Relaxed structures from a DFT study of an Al vacancy near the interface of Al2O3 on Al0.25Ga0.75N(0001)

They can include metastable forms and reference structures, such as a clean host or a free molecule. Learned potentials proposed many of the starting structures, and made any amorphous part.

A periodic cell (Al70Ga56H4N75O79, charge +1), relaxed in r2SCAN:
284
Lattice="11.4785 0 0 -0.4415 11.47 0 -0.3357 -0.4538 23.5157" pbc="T T T"
N 3.504 0.886 0.034
N 5.591 3.175 0.027
N 2.531 3.999 0.129
N 10.964 4.794 0.14
N 7.86 5.485 0.07
N 0.816 10.096 0.069
N 0.363 1.687 0.203
N 8.735 2.391 0.151
N 4.728 6.287 0.201
N 6.939 8.589 0.206
N 6.547 0.162 0.328
N 1.748 7.084 0.286
N 10.058 7.843 0.311
N 3.969 9.33 0.291
N 9.131 10.931 0.309
Al 5.186 1.458 0.741
Ga 2.185 2.182 0.739
Ga 7.361 3.716 0.699
Ga 10.482 3.006 0.769
Ga 4.327 4.465 0.767
Ga 1.233 5.261 0.825
Ga 9.582 6.009 0.822
Ga 6.552 6.758 0.791
Ga 2.575 10.623 0.78
Ga 10.965 11.344 0.811
Al 8.296 0.715 0.885
Al 3.499 7.57 0.859
Ga 0.364 8.356 0.856
Ga 8.691 9.098 0.897
Al 5.685 9.836 0.888
N 5.167 1.406 2.676
N 2.143 2.183 2.708
N 10.506 2.982 2.718
N 7.391 3.736 2.692
N 4.309 4.499 2.724
N 6.52 6.806 2.741
N 3.392 7.569 2.746
N 2.543 10.682 2.736
N 8.239 0.692 2.762
N 1.232 5.319 2.77
N 9.604 6.032 2.775
N 0.385 8.321 2.796
N 8.727 9.105 2.817
N 5.66 9.903 2.768
N 10.939 11.386 2.754
Al 6.5 0.2 3.346
Al 3.436 0.95 3.341
Ga 5.629 3.206 3.329
Ga 0.356 1.709 3.366
Ga 8.725 2.484 3.364
Ga 2.54 3.991 3.351
Ga 10.94 4.762 3.389
Ga 7.824 5.514 3.369
Ga 4.748 6.291 3.355
Al 1.669 7.062 3.383
Ga 10.065 7.824 3.401
Ga 6.956 8.587 3.41
Ga 3.862 9.379 3.359
Ga 0.793 10.128 3.401
Ga 9.157 10.905 3.407
N 6.51 0.207 5.242
N 3.386 0.93 5.25
N 0.289 1.741 5.326
N 8.759 2.498 5.323
N 5.622 3.235 5.283
N 2.521 4.008 5.301
N 10.903 4.733 5.348
N 7.789 5.569 5.323
N 4.78 6.335 5.309
N 1.632 7.068 5.28
N 3.814 9.421 5.316
N 0.79 10.15 5.347
N 10.019 7.867 5.359
N 6.981 8.579 5.361
N 9.15 10.862 5.366
Ga 8.262 0.706 5.945
Ga 5.158 1.448 5.911
Al 10.479 2.985 5.946
Ga 7.388 3.757 5.92
Ga 4.299 4.53 5.895
Ga 9.581 6.051 5.93
Al 6.507 6.832 5.923
Ga 3.404 7.597 5.894
Ga 5.629 9.895 5.896
Al 2.507 10.679 5.912
Ga 11.365 -0.059 5.979
Ga 2.08 2.221 5.951
Ga 1.198 5.287 5.954
Ga 0.329 8.359 5.967
Al 8.715 9.112 5.952
N 4.24 4.532 7.835
N 6.493 6.85 7.822
N 3.394 7.659 7.835
N 5.568 9.909 7.837
N 2.472 10.683 7.807
N 8.257 0.741 7.915
N 5.142 1.463 7.853
N 2.019 2.274 7.914
N 10.458 2.947 7.856
N 7.399 3.738 7.871
N 1.209 5.281 7.929
N 9.574 6.052 7.878
N 0.315 8.367 7.945
N 8.722 9.137 7.86
N -0.095 -0.02 7.96
Al 3.77 9.466 8.334
Ga 5.59 3.255 8.444
Ga 4.7 6.347 8.41
Ga 6.464 0.221 8.534
Al 0.299 1.739 8.512
Al 8.708 2.5 8.462
Al 2.531 4.016 8.463
Ga 10.868 4.76 8.495
Ga 7.792 5.553 8.474
Ga 1.658 7.103 8.538
Ga 10.016 7.825 8.526
Ga 6.921 8.664 8.454
Ga 9.157 10.924 8.529
Ga 3.373 0.963 8.569
Ga 0.775 10.143 8.578
N 3.257 9.056 10.231
N 4.159 9.918 10.162
N 8.735 2.563 10.346
N 4.676 6.327 10.336
N 5.569 3.313 10.374
N 2.581 4.066 10.364
N 7.733 5.584 10.429
N 6.918 8.759 10.417
N 6.51 0.33 10.537
N 3.367 1.042 10.455
N 0.249 1.749 10.463
N 10.791 4.733 10.48
N 1.54 7.014 10.528
N 9.977 7.77 10.487
N 9.162 10.939 10.513
O 0.481 10.035 10.595
Ga 1.135 5.196 10.886
Ga 6.409 6.907 10.934
Ga 5.052 1.563 11.041
Ga 2.075 2.272 10.97
Al 10.405 2.988 11.035
Ga 7.327 3.768 10.952
Al 4.329 4.579 10.957
Ga 8.733 9.142 11.04
Ga 8.282 0.819 11.066
Al 5.76 10.07 11.126
Ga -0.157 0.003 11.201
Ga 9.454 6.019 11.176
Ga 3.312 7.392 11.193
Ga 0.223 8.227 11.195
H 8.445 0.861 12.599
O 4.717 4.757 12.671
O 1.102 5.033 12.729
O 6.482 7.329 12.71
O 7.255 3.376 12.788
O 5.287 9.869 12.806
O 1.797 2.426 12.878
O 10.374 2.979 12.871
O 3.758 7.324 12.948
O 9.046 8.932 12.895
O 4.657 2.027 12.964
O 8.938 6.124 13.038
O 0.185 7.931 13.143
O 3.051 -0.235 13.412
O -0.074 -0.048 13.424
Al 8.022 7.61 13.519
Al 0.532 3.558 13.592
Al 3.094 1.598 13.73
Al 8.701 2.836 13.715
Al 5.568 3.443 13.681
Al 0.824 6.378 13.837
Al 5.205 8.147 13.771
Al 4.21 10.669 13.942
Al 3.97 5.758 14.017
Al 10.412 8.909 14.207
Al 1.054 11.106 14.293
O 8.582 1.249 14.636
O -0.427 5.43 14.651
Al 10.127 0.344 14.813
Al 9.27 5.682 14.821
O 2.326 6.144 14.764
O 6.94 8.458 14.772
O 4.293 4.103 14.913
O 5.204 0.513 15.012
O 8.995 3.914 15.034
O 5.077 6.743 14.993
O 4.232 9.265 14.957
O 6.592 2.863 15.134
O 9.582 7.553 15.106
O 2.083 1.061 15.246
O 0.602 9.672 15.187
O 9.389 10.134 15.166
O 0.893 3.429 15.305
Al 6.933 1.091 15.45
O 7.506 5.789 15.554
Al 7.922 9.465 15.867
Al 6.483 7.157 16.067
O 10.818 1.228 16.19
Al 7.502 4.056 16.206
Al -0.114 4.736 16.312
O 6.999 10.883 16.253
Al 0.984 2.004 16.451
Al 2.3 6.35 16.515
Al 4.418 4.005 16.645
Al 4.656 0.818 16.704
Al 4.022 9.009 16.661
O 2.473 8.113 16.756
O 9.69 5.623 16.919
Al 0.959 9.11 16.851
O 0.691 6.107 17
O 7.942 8.13 17.04
O 3.854 2.352 17.126
Al 9.608 7.416 17.071
O 6.274 1.355 17.18
O 6.011 4.429 17.339
O 5.298 7.91 17.278
O 10.79 8.765 17.321
O 3.284 5.176 17.39
O 3.998 10.662 17.394
O -0.083 3.33 17.462
Al 9.892 2.182 17.595
O 8.602 3.444 17.58
Al 7.286 0.15 17.867
O 1.634 1.352 18.064
O 8.837 0.815 18.152
O 1.61 9.811 18.381
Al 9.099 4.927 18.54
Al 3.282 2.257 18.867
O 9.787 7.224 18.944
Al 5.089 7.559 19.003
Al 10.308 9.142 19.042
Al 1.575 -0.093 19.135
O 6.002 10.694 19.111
O 2.113 3.609 19.231
Al 5.917 4.525 19.161
O -0.571 10.88 19.175
O 10.594 1.995 19.309
Al 0.294 3.322 19.308
Al 2.941 5.229 19.295
O 3.784 8.74 19.289
O 8.723 9.982 19.252
Al 4.174 10.569 19.32
O 10.687 4.806 19.429
O 4.676 5.906 19.392
O 1.728 6.575 19.394
Al 9.907 0.344 19.5
O 3.499 0.531 19.491
O 4.788 3.175 19.559
O 7.61 5.003 19.574
Al 1.989 8.371 19.576
Al -0.154 6.549 19.677
O 6.536 7.963 19.832
Al 7.162 9.543 19.753
O 0.195 8.434 20.007
O 1.633 -0.346 21.025
O 9.277 0.527 21.204
O 6.737 1.992 21.189
O 0.533 3.461 21.21
O 3.047 5.022 21.206
O 4.044 10.531 21.237
O 3.402 2.196 21.438
Al 5.239 2.829 21.449
O 5.829 4.666 21.393
O 10.833 6.239 21.439
O 2.104 8.6 21.388
O 8.977 3.735 21.479
Al 7.635 5.02 21.539
O 7.253 9.651 21.516
Al 3.213 0.375 21.588
O 8.039 6.813 21.609
O 4.848 7.556 21.615
O 10.04 9.188 21.609
Al 0.508 9.509 21.642
Al 8.346 2.024 21.777
Al 2.229 3.538 21.767
Al 10.622 4.433 21.758
Al 4.488 5.804 21.846
Al 6.651 7.968 21.792
Al 9.656 7.438 21.994
Al 3.714 8.921 21.956
Al 8.767 10.398 22.003
H 0.027 1.221 22.697
H 6.236 -0.32 22.818
H 1.383 6.646 22.781

A periodic cell (Al70Ga56H4N75O79, charge -3), relaxed in r2SCAN:
284
Lattice="11.4785 0 0 -0.4415 11.47 0 -0.3357 -0.4538 23.5157" pbc="T T T"
N 5.587 3.185 0.025
N 8.745 2.401 0.143
N 2.544 3.998 0.093
N 10.967 4.795 0.077
N 7.869 5.499 0.063
N 0.808 10.1 0.051
N 0.369 1.682 0.192
N 4.717 6.303 0.205
N 6.928 8.596 0.17
N 3.955 9.338 0.248
N 6.544 0.168 0.303
N 1.748 7.091 0.265
N 10.057 7.846 0.306
N 9.123 10.922 0.31
Al 5.181 1.461 0.728
Ga 2.193 2.184 0.726
Ga 10.494 3.016 0.743
Ga 7.371 3.724 0.69
Ga 4.326 4.476 0.762
Ga 1.231 5.258 0.784
Ga 9.597 6 0.802
Ga 6.553 6.764 0.778
Ga 2.573 10.631 0.765
Ga 10.964 11.34 0.811
Al 8.296 0.721 0.869
Al 3.495 7.586 0.853
Ga 0.365 8.362 0.852
Ga 8.677 9.089 0.887
Al 5.671 9.838 0.862
N 8.246 0.686 2.735
N 5.168 1.398 2.658
N 2.164 2.17 2.694
N 10.521 2.978 2.687
N 7.403 3.728 2.67
N 4.32 4.495 2.704
N 1.245 5.307 2.727
N 9.623 6.015 2.746
N 6.532 6.797 2.713
N 3.404 7.571 2.726
N 5.66 9.893 2.735
N 2.557 10.675 2.714
N 10.955 11.369 2.748
N 0.399 8.319 2.782
N 8.728 9.091 2.79
Al 6.507 0.185 3.332
Ga 0.367 1.704 3.347
Ga 5.641 3.201 3.32
Ga 2.555 3.988 3.342
Al 3.446 0.925 3.366
Ga 8.739 2.475 3.353
Ga 10.961 4.753 3.383
Ga 7.839 5.507 3.358
Ga 4.759 6.29 3.356
Al 1.689 7.049 3.369
Ga 10.071 7.811 3.381
Ga 6.955 8.578 3.408
Ga 3.869 9.373 3.396
Ga 0.828 10.122 3.431
Ga 9.159 10.888 3.392
N 6.526 0.192 5.199
N 1.655 7.032 5.235
N 3.404 0.883 5.279
N 0.307 1.732 5.288
N 8.787 2.478 5.296
N 5.649 3.227 5.258
N 2.549 3.994 5.277
N 10.933 4.709 5.328
N 7.819 5.542 5.299
N 4.812 6.312 5.28
N 10.028 7.838 5.314
N 6.999 8.543 5.324
N 3.833 9.395 5.325
N 9.158 10.833 5.326
N 0.842 10.131 5.372
Ga 11.373 -0.074 5.94
Ga 8.268 0.676 5.939
Ga 5.197 1.432 5.885
Ga 2.095 2.211 5.926
Al 10.502 2.965 5.947
Ga 7.418 3.735 5.918
Ga 4.326 4.524 5.908
Ga 9.608 6.027 5.925
Al 6.529 6.808 5.915
Ga 0.351 8.306 5.92
Al 8.722 9.08 5.945
Ga 1.232 5.275 5.97
Ga 3.433 7.58 5.975
Ga 5.638 9.867 5.965
Al 2.577 10.61 6.093
N 5.197 1.464 7.813
N 10.491 2.916 7.848
N 4.288 4.457 7.832
N 6.542 6.796 7.794
N 3.379 7.403 7.807
N 0.335 8.28 7.848
N 8.791 9.078 7.829
N 5.809 9.94 7.79
N 11.338 -0.009 7.872
N 8.298 0.753 7.878
N 2.017 2.308 7.878
N 7.453 3.709 7.862
N 1.213 5.217 7.929
N 9.615 6.003 7.861
N 2.428 10.74 7.977
Ga 3.402 1.06 8.397
Ga 5.647 3.237 8.439
Ga 4.743 6.319 8.422
Ga 6.938 8.633 8.44
Ga 0.669 10.09 8.416
Ga 6.499 0.157 8.487
Al 0.324 1.701 8.52
Al 8.755 2.462 8.466
Al 2.57 4.011 8.476
Ga 10.907 4.716 8.509
Ga 7.836 5.53 8.47
Ga 1.711 7.06 8.508
Ga 10.066 7.78 8.507
Ga 9.147 10.888 8.486
Al 2.671 10.497 10.056
N 4.787 6.245 10.35
N 3.417 0.903 10.354
N 8.79 2.469 10.352
N 5.623 3.26 10.374
N 2.658 3.962 10.396
N 7.831 5.526 10.422
N 6.977 8.676 10.387
N 0.846 10.015 10.372
N 9.247 10.879 10.439
N 6.503 0.191 10.46
N 0.327 1.673 10.474
N 10.881 4.679 10.485
N 1.704 6.995 10.503
N 10.094 7.748 10.459
N 3.927 9.368 10.544
Ga 7.41 3.708 10.931
Ga 1.242 5.175 10.909
Ga 6.509 6.86 10.942
Ga 3.522 7.625 10.938
Ga 5.148 1.471 10.986
Ga 2.135 2.164 11.035
Al 10.472 2.911 11.045
Al 4.39 4.542 10.992
Ga 8.772 9.1 10.975
Al 5.597 9.885 10.977
Ga 0.016 -0.212 11.139
Ga 8.303 0.671 11.053
Ga 0.394 8.268 11.12
Ga 9.557 6.005 11.164
H 8.381 0.719 12.589
O 6.615 7.293 12.732
O 4.823 1.98 12.794
O 7.336 3.388 12.775
O 4.698 4.728 12.779
O 1.097 4.91 12.755
O 3.891 7.446 12.788
O 9.076 8.967 12.817
O 5.476 9.901 12.778
O 10.424 2.926 12.88
O 1.95 2.326 12.967
O 9.027 6.114 13.013
O -0.176 10.683 12.952
O 0.246 7.876 13.053
O 3.125 -0.134 13.297
Al 8.167 7.651 13.54
Al 0.615 3.368 13.622
Al 5.638 3.356 13.637
Al 5.337 8.246 13.666
Al 8.757 2.85 13.75
Al 3.968 6.019 13.8
Al 0.816 6.343 13.762
Al 4.246 10.681 13.784
Al 3.4 1.76 13.934
Al 10.589 9.223 13.902
Al 1.549 -0.232 14.247
O 8.6 1.289 14.65
O -0.384 5.533 14.718
O 2.381 6.152 14.663
Al 9.323 5.723 14.794
O 6.949 8.523 14.758
O 4.254 9.272 14.846
O 5.335 0.472 14.864
O 0.296 0.892 14.916
O 4.158 3.343 14.86
O 5.09 6.722 14.937
O 9.521 7.629 15.013
O 6.683 2.917 15.1
O 9.049 3.96 15.059
O 9.447 10.207 15.101
Al 10.081 0.466 15.244
O 0.718 9.721 15.163
Al 6.92 1.103 15.437
O 0.799 3.385 15.38
O 2.787 0.919 15.452
O 7.525 5.84 15.556
Al 7.981 9.529 15.818
Al 6.485 7.213 16.003
Al 7.502 4.128 16.18
Al -0.132 4.739 16.329
Al 2.322 6.334 16.429
O 7.171 10.982 16.359
Al 4.338 0.811 16.459
Al 0.598 1.898 16.488
Al 4.006 9.026 16.532
Al 4.329 3.83 16.564
O 2.478 8.1 16.726
O 10.317 1.234 16.787
Al 0.976 9.148 16.789
O 9.727 5.709 16.88
Al 9.606 7.487 16.908
O 0.766 6.046 17.038
O 7.955 8.194 17.014
O 6.083 1.329 17.061
O 5.924 4.411 17.226
O 5.284 7.944 17.217
O 3.829 2.338 17.343
O 3.295 5.135 17.286
O 10.804 8.759 17.316
O 3.924 10.639 17.316
O -0.233 3.39 17.537
O 8.48 3.684 17.675
Al 7.124 0.268 17.9
Al 9.614 2.363 17.924
O 1.379 1.33 18.039
O 1.566 9.823 18.382
O 8.465 1.072 18.61
Al 9.095 5.226 18.567
O 9.726 7.139 18.916
Al 5.061 7.577 18.934
Al 3.424 2.301 19.039
Al 5.926 4.559 19.025
Al 10.259 9.165 19.002
Al 1.489 -0.065 19.104
O 5.887 10.69 19.083
Al 2.929 5.245 19.218
O 8.667 10.004 19.193
Al 4.07 10.556 19.202
O -0.65 10.884 19.23
Al 0.306 3.287 19.287
O 2.148 3.602 19.255
O 4.667 5.91 19.309
O 3.738 8.719 19.277
O 1.717 6.579 19.4
Al 9.824 0.371 19.536
O 3.403 0.523 19.476
O 10.507 2.054 19.486
O 10.664 4.818 19.511
Al 1.946 8.378 19.537
O 4.911 3.209 19.631
O 7.544 5.128 19.582
Al -0.157 6.558 19.671
Al 7.097 9.59 19.704
O 6.491 7.995 19.799
O 0.136 8.421 19.962
O 1.581 -0.33 21.025
O 0.549 3.469 21.201
O 3.055 5.049 21.179
O 3.992 10.529 21.189
O 9.286 0.512 21.274
O 6.736 1.97 21.253
O 3.407 2.208 21.355
O 10.842 6.28 21.447
O 2.052 8.609 21.355
Al 3.187 0.37 21.541
Al 5.287 2.878 21.483
O 8.937 3.764 21.462
O 5.819 4.708 21.48
Al 7.606 5.055 21.529
O 7.228 9.671 21.477
O 8.03 6.848 21.598
O 4.823 7.563 21.594
O 10.017 9.19 21.599
Al 0.472 9.527 21.623
Al 2.238 3.562 21.725
Al 10.608 4.45 21.659
Al 6.627 7.988 21.749
Al 8.361 2.032 21.767
Al 4.473 5.821 21.86
Al 3.676 8.926 21.907
Al 9.649 7.449 21.996
Al 8.743 10.386 22.011
H 0.034 1.205 22.686
H 6.232 -0.301 22.793
H 1.378 6.667 22.761
N 3.168 0.442 23.512

A periodic cell (Al70Ga56H4N75O79, charge -3), relaxed in r2SCAN:
284
Lattice="11.4785 0 0 -0.4415 11.47 0 -0.3357 -0.4538 23.5157" pbc="T T T"
N 5.6 3.182 0.027
N 0.814 10.094 0.041
N 8.757 2.396 0.144
N 2.558 3.996 0.079
N 10.98 4.79 0.059
N 7.882 5.494 0.071
N 0.378 1.679 0.172
N 4.734 6.298 0.207
N 6.942 8.588 0.169
N 3.968 9.334 0.242
N 6.559 0.164 0.294
N 1.761 7.083 0.252
N 10.068 7.839 0.298
N 9.13 10.914 0.303
Al 5.197 1.456 0.715
Ga 2.2 2.184 0.702
Ga 10.508 3.014 0.731
Ga 7.386 3.718 0.688
Ga 2.581 10.629 0.739
Ga 4.336 4.471 0.756
Ga 1.241 5.249 0.769
Ga 9.616 5.992 0.791
Ga 6.567 6.758 0.778
Al 3.506 7.577 0.837
Ga 0.377 8.351 0.832
Al 5.689 9.835 0.846
Ga 10.97 11.34 0.788
Al 8.309 0.717 0.865
Ga 8.692 9.082 0.881
N 5.189 1.39 2.645
N 8.261 0.678 2.734
N 2.171 2.165 2.669
N 10.535 2.969 2.68
N 7.416 3.72 2.672
N 4.332 4.484 2.703
N 1.257 5.296 2.719
N 9.636 6.006 2.742
N 6.544 6.791 2.721
N 3.414 7.554 2.712
N 5.682 9.888 2.723
N 2.568 10.668 2.69
N 10.963 11.368 2.723
N 0.412 8.301 2.764
N 8.745 9.084 2.79
Al 6.523 0.181 3.324
Al 3.459 0.928 3.323
Ga 0.383 1.694 3.343
Ga 8.756 2.469 3.348
Ga 5.654 3.189 3.316
Ga 2.564 3.971 3.334
Ga 4.771 6.276 3.345
Ga 3.885 9.361 3.335
Ga 10.973 4.741 3.375
Ga 7.855 5.497 3.355
Al 1.697 7.035 3.355
Ga 10.088 7.8 3.375
Ga 6.974 8.573 3.398
Ga 0.825 10.111 3.384
Ga 9.181 10.884 3.386
N 6.543 0.176 5.205
N 3.421 0.887 5.222
N 1.676 7.015 5.234
N 0.326 1.716 5.282
N 8.8 2.469 5.293
N 5.66 3.207 5.256
N 2.559 3.968 5.271
N 10.943 4.696 5.323
N 7.828 5.535 5.298
N 4.815 6.299 5.285
N 10.049 7.828 5.311
N 7.013 8.547 5.331
N 3.856 9.374 5.265
N 0.842 10.115 5.311
N 9.187 10.827 5.322
Ga 8.301 0.67 5.929
Ga 5.192 1.417 5.9
Ga 2.114 2.18 5.948
Al 10.521 2.946 5.948
Ga 7.427 3.722 5.922
Ga 4.332 4.493 5.899
Ga 9.623 6.018 5.927
Al 6.543 6.797 5.913
Ga 3.438 7.562 5.9
Ga 0.369 8.311 5.933
Al 8.754 9.077 5.935
Ga 5.654 9.863 5.895
Al 2.569 10.621 5.924
Ga -0.069 -0.091 5.962
Ga 1.241 5.244 5.957
N 5.188 1.431 7.818
N 10.504 2.896 7.847
N 4.277 4.475 7.824
N 6.541 6.798 7.79
N 3.434 7.581 7.817
N 0.368 8.282 7.848
N 8.778 9.09 7.817
N 5.622 9.871 7.804
N 2.592 10.582 7.79
N -0.039 -0.051 7.887
N 8.307 0.7 7.869
N 2.062 2.219 7.887
N 7.448 3.69 7.86
N 1.26 5.204 7.913
N 9.627 6.001 7.856
Ga 4.757 6.289 8.437
Ga 6.513 0.175 8.496
Al 0.353 1.676 8.543
Al 8.757 2.44 8.471
Ga 5.631 3.209 8.461
Al 2.58 3.943 8.501
Ga 10.918 4.707 8.513
Ga 7.846 5.514 8.477
Ga 1.692 7.037 8.518
Ga 10.089 7.789 8.52
Ga 6.973 8.621 8.453
Al 3.885 9.347 8.468
Ga 9.23 10.882 8.516
Ga 3.411 0.882 8.555
Ga 0.848 10.076 8.576
N 4.073 9.207 10.234
N 4.777 6.22 10.345
N 6.483 0.184 10.443
N 3.427 1.039 10.399
N 8.775 2.468 10.352
N 5.632 3.27 10.383
N 2.633 4 10.401
N 7.813 5.526 10.417
N 7.003 8.687 10.377
N 0.662 9.964 10.411
N 0.31 1.687 10.483
N 10.869 4.677 10.479
N 1.69 7 10.489
N 10.062 7.712 10.456
N 9.207 10.908 10.451
Ga 7.401 3.712 10.941
Ga 1.227 5.186 10.918
Ga 6.494 6.872 10.929
Ga 3.502 7.62 10.945
Al 5.576 9.879 10.95
Ga 5.11 1.475 11.007
Al 10.462 2.907 11.046
Al 4.374 4.526 10.998
Ga 8.797 9.11 10.969
Ga 8.272 0.671 11.059
Ga 2.13 2.172 11.051
Ga 0.366 8.283 11.123
Ga 0.014 -0.212 11.152
Ga 9.534 5.997 11.16
H 8.292 0.735 12.598
O 6.58 7.325 12.716
O 5.346 9.893 12.725
O 4.824 1.991 12.838
O 7.329 3.417 12.789
O 4.678 4.742 12.781
O 1.064 4.942 12.764
O 3.84 7.461 12.782
O 9.055 8.982 12.817
O 10.405 2.946 12.885
O 1.931 2.368 12.99
O 8.994 6.126 13.011
O -0.229 10.722 12.998
O 0.216 7.893 13.067
O 3.087 -0.088 13.365
Al 8.137 7.668 13.529
Al 0.595 3.394 13.628
Al 5.626 3.376 13.653
Al 5.292 8.258 13.659
Al 8.745 2.866 13.761
Al 3.934 6.024 13.8
Al 0.788 6.37 13.774
Al 4.199 10.708 13.798
Al 10.564 9.244 13.898
Al 3.37 1.786 13.954
Al 1.503 -0.217 14.247
O 8.595 1.305 14.667
O -0.409 5.567 14.737
O 2.354 6.173 14.678
O 6.92 8.546 14.749
Al 9.296 5.742 14.786
O 4.228 9.285 14.847
O 5.324 0.47 14.888
O 0.285 0.92 14.942
O 4.149 3.392 14.881
O 5.067 6.744 14.917
O 9.483 7.641 15.018
O 6.675 2.929 15.112
O 9.041 3.978 15.07
O 9.431 10.217 15.115
O 0.708 9.743 15.182
Al 10.073 0.477 15.262
Al 6.908 1.116 15.444
O 0.776 3.416 15.387
O 2.763 0.993 15.512
O 7.5 5.851 15.55
Al 7.962 9.538 15.817
Al 6.461 7.225 15.99
Al 7.493 4.142 16.188
Al -0.163 4.755 16.337
Al 2.293 6.346 16.445
O 7.155 10.991 16.361
Al 4.329 0.839 16.477
Al 0.601 1.922 16.496
Al 3.986 9.039 16.533
Al 4.319 3.856 16.583
O 2.456 8.112 16.745
O 10.316 1.228 16.815
Al 0.959 9.167 16.799
O 9.701 5.723 16.898
Al 9.581 7.499 16.909
O 7.93 8.206 17.017
O 6.073 1.345 17.073
O 0.742 6.048 17.068
O 5.918 4.435 17.236
O 5.263 7.948 17.21
O 3.286 5.163 17.302
O 10.79 8.762 17.324
O 3.916 10.651 17.32
O 3.832 2.368 17.378
O -0.253 3.4 17.54
O 8.466 3.689 17.684
Al 7.11 0.274 17.901
Al 9.597 2.367 17.933
O 1.334 1.412 18.13
O 1.561 9.851 18.386
O 8.447 1.072 18.618
Al 9.098 5.225 18.581
O 9.726 7.144 18.938
Al 5.06 7.58 18.928
Al 5.938 4.567 19.03
Al 10.256 9.163 19.012
Al 1.48 -0.044 19.126
Al 3.449 2.319 19.077
O 5.882 10.688 19.083
Al 2.933 5.266 19.223
O 8.665 10.006 19.198
Al 4.067 10.561 19.197
O -0.653 10.887 19.24
Al 0.338 3.222 19.264
O 2.173 3.622 19.283
O 4.675 5.914 19.324
O 3.74 8.724 19.279
O 1.726 6.593 19.405
Al 9.813 0.37 19.532
O 3.404 0.53 19.478
O 10.475 2.061 19.498
O 10.671 4.805 19.529
Al 1.948 8.391 19.531
O 4.944 3.212 19.65
O 7.55 5.131 19.596
Al -0.146 6.554 19.66
Al 7.094 9.589 19.698
O 6.493 7.992 19.793
O 0.145 8.429 19.96
O 1.583 -0.322 21.032
O 0.557 3.431 21.195
O 3.058 5.067 21.192
O 3.999 10.533 21.187
O 9.289 0.505 21.277
O 6.744 1.955 21.268
O 3.423 2.212 21.345
O 10.864 6.28 21.444
O 2.06 8.617 21.352
Al 3.197 0.372 21.533
Al 5.307 2.88 21.49
O 8.939 3.76 21.465
O 5.831 4.709 21.497
Al 7.617 5.052 21.534
O 7.226 9.667 21.474
Al 10.621 4.44 21.613
O 8.038 6.844 21.601
O 4.833 7.565 21.598
O 10.019 9.185 21.594
Al 0.476 9.526 21.612
Al 2.245 3.566 21.704
Al 6.636 7.982 21.743
Al 8.374 2.027 21.764
Al 4.485 5.822 21.858
Al 3.686 8.927 21.896
Al 9.661 7.441 21.984
Al 8.743 10.377 22.002
H 0.04 1.21 22.666
H 1.389 6.653 22.747
H 6.252 -0.302 22.784
N 3.181 0.443 23.502
